Computed values

1. ordered ThSi0.5Ge0.5Te (P4/mmm), 1:1 superlattice: DFT-PBEsol E_form -1.0 eV/atom